Calculations on the reaction Ru(tmm)(CO)3 → Ru(tmm)(CO)2* + CO (Ru(tmm)(CO)3 = tricarbonyl(trimethylenemethane)ruthenium) on chlorinated monoclinic HfO2(-111), with 2.3 terminal Cl and 6.9 bridging Cl per nm² (1.31 nm² cell) with HSE06-D3(BJ)//r2SCAN+rVV10 (remark: r2SCAN+rVV10 missed its lab check on barriers; includes the strain of a crowded layer) yield an activation barrier (from the adsorbed state) of 1.96 eV and a transition-state energy (relative to the separated reactants) of 1.35 eV.
Calculations on the reaction Hf(OtBu)4 → Hf(OtBu)3* + OtBu* (Hf(OtBu)4 = tetrakis(tert-butoxo)hafnium) on Ru(0001)-(2×2)-O (0.25 ML, hcp sites) (supercell area 1.76 nm², p_gas = 10 Pa) with transition-state theory on optB88-vdW//r2SCAN+rVV10 (remark: r2SCAN+rVV10 missed its lab check on sticking probabilities; includes a rearrangement of the surface; the product can fall back, so it assumes a further step that takes 1 s; the saddle covers only part of the step; the saddle may be that of another motion) yield a log10 of the net rate per site in s⁻¹, ignoring competing reactions (150 °C) of 4.1, a log10 of the net rate per site in s⁻¹, ignoring competing reactions (250 °C) of 4.0, a log10 of the net rate per site in s⁻¹, ignoring competing reactions (350 °C) of 3.4 and a log10 of the net rate per site in s⁻¹, ignoring competing reactions (450 °C) of 0.6.
With optB88-vdW//r2SCAN+rVV10, we obtain for the reaction Hf(MeCp)2Me2 → C14H19Hf* + H* (by C-H scission; Hf(MeCp)2Me2 = dimethylbis(methylcyclopentadienyl)hafnium) at a full inhibitor layer of bis(dimethylamino)dimethylsilane (bound by SiMe2(NMe2)2 → SiC4H12N* + C2H6N*; 1.3 per nm²) on clean (110) facet of W (cell footprint 1.48 nm²) (remark: not checked against measurements; the inhibitors move aside, over an unknown barrier) a transition-state energy (relative to the separated reactants) of 0.88 eV, an activation barrier (from the adsorbed state) of 1.71 eV, a shift of the transition-state energy by the inhibitor (inhibited less uninhibited surface, each at its best site) of 2.54 eV and a reaction energy (from the separated reactants to the adsorbed products) of 0.17 eV.
With transition-state theory on optB88-vdW//r2SCAN+rVV10, we obtain for the reaction O-[C3H9Si]* + Ru(EtCp)(NC4H4) → O-Ru(NC4H4)* + [C3H9Si]EtCp (Ru(EtCp)(NC4H4) = (ethylcyclopentadienyl)(pyrrolyl)ruthenium) at a full inhibitor layer of (dimethylamino)trimethylsilane (bound by SiMe3(NMe2) + H* → SiC3H9* + C2H7N; 2.8 per nm²) on amorphous SiO2 with 4.1 OH per nm² (1.45 nm² cell, gas at 10 Pa) (remark: not checked against measurements; from a constrained structure, not a true saddle; one patch of a glass that a learned potential made; the slab has a lower form; with estimated vibrations) a log10 of the rate constant of the reaction from the adsorbed state in s⁻¹ (250 °C) of -31.7.